DFT results

Calculations on Pb$_3$HgO$_3$ [R-3] with r²SCAN+rVV10 yield a shortest Pb–O distance of 2.21 Å and a shortest Pb–Hg distance of 3.43 Å.